DFT results

β-silicon nitride [P6$_3$/m, #176], point defect Hf$_{Si}$, in the q = -2 charge state | r²SCAN | distance from Hf to N (the 2 nearest N) 2.00 Å | stretching force constant between Hf and N (the 2 nearest N) 17.0 eV/Å² | distance from Hf to N (the 3rd nearest N) 2.04 Å | stretching force constant between Hf and N (the 3rd nearest N) 16.2 eV/Å² | distance from Hf to N (the 4th nearest N) 2.10 Å | stretching force constant between Hf and N (the 4th nearest N) 10.6 eV/Å²